DFT results

At the PBEsol, with HSE06's band energies level, 6R-lead diiodide (carriers: electrons) shows a μ_n from full matrix elements, maximum over axes of 48 cm2/V·s, an in-plane electron mobility (ab plane) of 48 cm2/V·s, a c-axis electron mobility (tetragonal, trigonal or hexagonal) of 19 cm2/V·s, an electron weighted mobility μ_w (mobility × DOS mass^(3/2)) of 18 cm2/V·s, an electron transport relaxation time τ_e of 10 fs and an abs(S) at n_e = 10¹⁸ cm⁻³ (same model) of 410 μV K⁻¹.

At the r2SCAN level, CdGeN2 [Pca21] shows an average volume per atom of 13.1 Å^3/atom.

At the r2SCAN+rVV10 level, hexagonal HgRh2Te [P-6m2, No. 187] shows a heat of formation of -0.11 eV atom⁻¹.

According to r2SCAN+rVV10, monoclinic AsTeI [Pc, No. 7] has a m*_e along the lightest axis of 0.03 m₀, an electron effective mass in the heaviest direction of 47.14 m₀, a conduction-band density of states effective mass of 1.11 m₀, a splitting between the lowest and next conduction bands at the conduction band minimum of 0.34 eV, a smallest splitting between the lowest and next conduction bands near the conduction band minimum of 0.26 eV and a m_h* along the lightest direction of 0.14 m₀.

According to r2SCAN, of the electrons alone, at long wavelengths, tetragonal cadmium indium telluride (CdIn2Te4) [I4/m, No. 87] has a Δn of 0.145 and a n of 3.017.

At the r2SCAN level, trigonal Sn4Ni4LiGe [P3m1, No. 156] shows a line resistivity at 8 nm linewidth and 300 K (square cross-section, r2SCAN) of 14.5 uOhm cm.

At the HSE06+D3 level, rhombohedral CaK2Ge2Te2O12 [R-3, No. 148] shows a heat of formation of -1.77 eV atom⁻¹.

At the r2SCAN level, monoclinic HfCaRb2O4 [P2/c, No. 13] shows a heat of formation of -2.81 eV atom⁻¹.